Computed values

With r²SCAN, we obtain for As at the fcc Cu Σ5 (310)[001] symmetric tilt GB (Γ = 1/0.81 atoms/nm²) (remark: only its sign was checked against measurements) a solute-induced change in the work of separation per solute atom in the Rice-Wang model, lowest-energy site on either fracture surface (negative = embrittling) of -1.20 eV and a change in work of separation per unit area (solute at its most stable site on either fracture surface) of -0.24 J/m2.